According to SOGGA, the (10-10) face of GaPd$_{2}$Sr (space group #194) (thickness t = 11.3 Å) has a vacuum work function of 3.35 eV. At the HISS level, the (110) face of CoU (space group #199) (thickness t = 13.2 Å) shows a vacuum work function of 3.44 eV. According to r²SCAN, the (010) surface of K2N2Cl (space group C2/m) (12.6 Å film) has a vacuum work function of 1.58 eV. According to r²SCAN, the (100) face of AlAgRuTi (space group #119) (thickness t = 7.5 Å) has a vacuum work function of 4.15 eV. According to r²SCAN, the (110) face of CrW$_{8}$ (space group #139) (thickness t = 13.2 Å) has a vacuum work function of 4.92 eV. According to PBEsol, the (11-20) face of NiCo$_{2}$Hf$_{3}$Si$_{3}$ (space group #156) (thickness t = 5.9 Å) has a vacuum work function of 4.20 eV. According to r²SCAN, a (11-20) film of La$_{2}$CaP (film thickness ~8 Å, plane indexed on the ordered lattice) has a vacuum work function of 2.76 eV. At the HSE03 level, the (100) face of TiHfB$_{4}$ (space group #119) (thickness t = 4.8 Å) shows a vacuum work function of 4.84 eV. According to r²SCAN, the (110) face of NbTi (space group #221) (thickness t = 13.7 Å) has a vacuum work function of 4.57 eV. According to r²SCAN, the (100) face of Zn$_{2}$Au$_{2}$La (space group #139) (thickness t = 4.1 Å) has a vacuum work function of 3.80 eV. According to PBEsol, the (100) surface of Hf2PdGe2 (space group P4/mbm) (9.8 Å film) has a vacuum work function of 3.70 eV. At the r²SCAN level, the (100) face of GaCuPd (space group #107) (thickness t = 6.2 Å) shows a vacuum work function of 4.43 eV. According to HSE12, the (100) face of Ag$_{2}$Pd$_{5}$Zr (space group #139) (thickness t = 10.1 Å) (remark: doubtful) has a vacuum work function of 4.39 eV. According to PBEsol, the (110) face of Ca$_{3}$SrGe$_{2}$ (space group #26) (thickness t = 4.3 Å) (remark: doubtful: the k-mesh, or the interpolation on it, may be too coarse) has a vacuum work function of 2.20 eV. According to r²SCAN, the (110) face of Ir$_{5}$TiSc$_{4}$ (space group #123) (thickness t = 4.4 Å) has a vacuum work function of 3.97 eV. At the PBEsol level, the (001) face of PdScP (space group #62) (thickness t = 11.2 Å) shows a vacuum work function of 3.23 eV. At the r²SCAN level, the (100) face of RhCuSrSb$_{2}$ (space group #129) (thickness t = 9.1 Å) shows a vacuum work function of 4.00 eV. At the HSE06 level, the (100) surface of BaAg2AlSe4 (space group I222) (10.4 Å film) (remark: doubtful: a label or description may not fit the structure that was computed) shows a vacuum work function of 5.93 eV. At the r²SCAN+rVV10 level, the (001) face of TiHfN$_{2}$ (space group #141) (thickness t = 4.4 Å) shows a vacuum work function of 2.78 eV. At the r²SCAN level, the (10-11) face of Co$_{6}$V$_{7}$ (space group #166) (thickness t = 11.9 Å) shows a vacuum work function of 4.41 eV. At the HSE06 level, the (001) face of Cu$_{8}$AgPt$_{3}$ (space group #12) (thickness t = 19.2 Å) (remark: doubtful: the cells may differ in a second way, such as a distortion that only some of them made, so their differences needn't come from the stated change) shows a vacuum work function of 4.76 eV. According to HISS+SOC, the (001) face of BaAsF (space group #63) (thickness t = 8.7 Å) (remark: doubtful: this k-mesh is coarse for a metal) has a vacuum work function of 3.10 eV. At the r²SCAN level, the (110) face of AgAuYCa (space group #216) (thickness t = 7.6 Å) shows a vacuum work function of 3.08 eV. At the PBEsol level, the (001) face of AuMg$_{2}$Ba (space group #63) (thickness t = 8.4 Å) shows a vacuum work function of 3.19 eV.